First-principles data

Calculations on Ag(IO3)2 (P21) with r²SCAN+rVV10 yield a heat of formation of -0.30 eV per atom.